Task: estimate the r2SCAN result for Ag3AuZn in Cm.
Answer: ρ_calc 11.66 g/cm³, mean nearest-neighbor separation 2.814 Å, unit-cell parameter a 8.957 Å, b 4.065 Å, c 6.335 Å and interaxial angle β in the conventional cell 133.6 deg

Q: What does HSE06 give for GaCd2CuSe4 in Pmn21?
A: The ρ_calc is 5.495 g/cm³, the mean nearest-neighbor separation is 2.482 Å, the unit-cell parameter a is 8.279 Å, the b is 7.216 Å, the c is 6.819 Å and the average distance from Cu to its 4 nearest neighbors is 2.471 Å.

Task: estimate the r2SCAN result for Al4Rh4Ir4Cd3Mg in P-43m.
Answer: ρ_calc 11.65 g/cm³, mean nearest-neighbor separation 2.652 Å, unit-cell parameter a 6.173 Å, average distance from Mg to its 8 nearest neighbors 2.631 Å and average distance from Cd to its 8 nearest neighbors 2.687 Å

Q: What does HSE06 give for ScLu3C2F4 in Cm?
A: The ρ_calc is 8.171 g/cm³, the mean nearest-neighbor separation is 2.290 Å, the unit-cell parameter a is 14.25 Å, the b is 3.490 Å, the c is 6.041 Å and the interaxial angle β in the conventional cell is 115.0 deg.

Q: What does HSE06 give for SnBaO2 in Pmmn (remark: doubtful: two programs disagree under PBEsol)?
A: The ρ_calc is 4.840 g/cm³ and the unit-cell parameter a is 4.005 Å.

Q: What does r2SCAN give for Sn2PbCaS4 in Imma?
A: The ρ_calc is 5.090 g/cm³, the mean nearest-neighbor separation is 2.903 Å, the unit-cell parameter a is 8.254 Å, the b is 8.287 Å, the c is 11.70 Å and the average distance from S to its 6 nearest neighbors is 2.924 Å.

Q: What does r2SCAN give for FeCdGe2O6 in C2/c?
A: The ρ_calc is 5.641 g/cm³, the mean nearest-neighbor separation is 1.837 Å, the unit-cell parameter a is 10.05 Å, the b is 9.191 Å, the c is 5.342 Å and the interaxial angle β in the conventional cell is 102.2 deg.

Task: estimate the r2SCAN result for SnTaSc2Ba4O12 in I4/mmm.
Answer: ρ_calc 6.627 g/cm³, mean nearest-neighbor separation 2.195 Å, unit-cell parameter a 5.841 Å, c 16.61 Å, average distance from Sn to its 6 nearest neighbors 2.083 Å and average distance from Ta to its 6 nearest neighbors 1.998 Å

Q: What does r2SCAN give for ordered MoAs0.25P1.75 in P1?
A: The ρ_calc is 6.220 g/cm³, the mean nearest-neighbor separation is 2.279 Å, the unit-cell parameter a is 5.857 Å, the b is 5.954 Å, the c is 5.955 Å and the mean nearest-neighbour distance of P is 2.178 Å.

Task: estimate the r2SCAN result for TaWAs2 in Pmn21.
Answer: ρ_calc 12.47 g/cm³, mean nearest-neighbor separation 2.554 Å, average distance from W to its 8 nearest neighbors 2.696 Å and average distance from Ta to its 8 nearest neighbors 2.701 Å

Q: What does PBEsol give for HfLiAu3Hg in Cm?
A: The ρ_calc is 15.25 g/cm³, the mean nearest-neighbor separation is 2.755 Å, the unit-cell parameter a is 9.381 Å, the b is 3.680 Å, the c is 6.558 Å and the interaxial angle β in the conventional cell is 110.0 deg.

Task: estimate the HSE06 result for Al6Ag2As3PTe4 in Fmm2.
Answer: ρ_calc 4.518 g/cm³, mean nearest-neighbor separation 2.531 Å, unit-cell parameter a 8.231 Å, b 8.233 Å, c 24.81 Å and average distance from As to its 4 nearest neighbors 2.485 Å